When YN (P-6m2) is calculated with WC, the energy relative to the rocksalt structure is 482.7 meV/atom.

When hexagonal GeTe (P63mc, #186) is calculated with LDA, the energy relative to the rocksalt structure is 192.2 meV/atom.

We ran PET-OMat-S (machine-learned potential) on WC-type VN (P-6m2, #187) and found that its energy relative to the rocksalt structure is -194.0 meV/atom.

We ran rev-vdW-DF2 on PbSe (F-43m) and found that its energy relative to the rocksalt structure is 275.5 meV/atom.

We ran PBE on GeS (P63mc) and found that its energy relative to the rocksalt structure is 96.75 meV/atom.

We ran PBE on hexagonal NbC (P-6m2, #187) (remark: doubtful: it includes the strain energy of another functional's geometry) and found that its energy relative to the rocksalt structure is 413.7 meV/atom.

When PbTe (Cmcm) is calculated with PBEsol, the energy relative to the rocksalt structure is 41.50 meV/atom.

We ran MS2 on B2 SnTe (remark: doubtful: it includes the strain energy of another functional's geometry) and found that its energy relative to the rocksalt structure is 204.4 meV/atom.

We ran rev-vdW-DF2 on rhombohedral GeSe (R3m) and found that its energy relative to the rocksalt structure is -11.72 meV/atom.

When zinc-blende NbN (F-43m) is calculated with r²SCAN (remark: doubtful: it includes the strain energy of another functional's geometry), the energy relative to the rocksalt structure is 242.0 meV/atom.

When hexagonal AsTe (P63/mmc, #194) (starting prototype: wurtzite) is calculated with LDA (remark: doubtful: it includes the strain energy of another functional's geometry), the energy relative to the rocksalt structure is 233.1 meV/atom.

When tetragonal FeO (P42/mmc, #131) is calculated with PBEsol (remark: not the ground state; doubtful: it includes the strain energy of another functional's geometry), the energy relative to the rocksalt structure is -69.10 meV/atom.

We ran TPSS on wurtzite LiBr (P63mc, #186) (remark: doubtful: it includes the strain energy of another functional's geometry) and found that its energy relative to the rocksalt structure is -3.44 meV/atom.

When ScN (P-6m2) is calculated with PET-OMAD-S (machine-learned potential), the energy relative to the rocksalt structure is 551.5 meV/atom.

When wurtzite MgO (P63mc) is calculated with PBE (remark: doubtful: it includes the strain energy of another functional's geometry), the energy relative to the rocksalt structure is 69.20 meV/atom.

We ran r²SCAN on cubic NaCl (F-43m, #216) (remark: doubtful: it includes the strain energy of another functional's geometry) and found that its energy relative to the rocksalt structure is 113.2 meV/atom.